First-principles data

crystal	case	functional	remark	result
two-atom system of uncharged He and Ba in free space	lowest electronic state found, relative to the separated-atom limit	scalar-relativistic PBE0	not checked against measurements	interaction energy (0.1 Å apart) 7459.6 eV; interaction energy (0.125 Å apart) 5172.7 eV; interaction energy (0.15 Å apart) 3794.1 eV; interaction energy (0.2 Å apart) 2260.4 eV; interaction energy (0.25 Å apart) 1442.0 eV; interaction energy (0.3 Å apart) 962.9 eV
an isolated pair of neutral Ge and Zr atoms	lowest electronic state found, relative to the separate atoms	scalar-relativistic MP2	not checked against measurements; less sure, as one determinant describes the pair poorly	interaction energy (1.4 Å apart) 26.27 eV